First-principles data

Within PBEsol on HSE06 geometries, the Sc_Al–Mg_Al center in aluminum nitride AlN (charge 0, spin 1/2, about Cs symmetry, nucleus: N with 3 Al at 1.90 to 1.91 Å and 1 Mg at 2.21 Å, with the most spin) is found to have an isotropic ¹⁴N hyperfine coupling a of 8.81 MHz, an axial ¹⁴N hyperfine coupling b (A∥ = a + 2b) of 19.0 MHz, a quadrupole coupling eQVzz/h of ¹⁴N of 2.91 MHz and a net spin on the atom (in its Voronoi cell) of 0.404 electrons.